First-principles data

- tetragonal Mg1 Se3 Zn2 (No. 115): DFT-r2SCAN direction-averaged hole mass mh (harmonic mean) 0.453 m_e
- orthorhombic Al1 Au2 Ga1 O4 (No. 51): SG4 (remark: doubtful: the gap is so narrow that the bands may be inverted) direction-averaged hole mass mh (harmonic mean) 0.707 m_e
- Cs2Na3LiP2 (Pm): DFT (LDA) direction-averaged hole mass mh (harmonic mean) 1.079 m_e
- Rb2ZnCl4 (I4/mmm): DFT-r2SCAN direction-averaged hole mass mh (harmonic mean) 0.944 m_e